Computed values

1. interstitial O near the a-HfO₂/a-In₂O₃ interface, 1.7 Å into the amorphous HfO2 from interface 2, bonded to 2 In + 1 O at charge +2, bonded to 2 Hf + 1 In at charge -2: r2SCAN (remark: one site in one model; not converged with the cell's size; its depth differs with its charge; the same calculation in HSE06 missed its lab check) ε(+2/0) − E_VBM, a-In₂O₃ 0.74 eV